Computed values

NiCuAl (space group Cmcm) | HSE12s | electronic density of states near the Fermi level (within about 0.2 eV) 0.208 states/eV per atom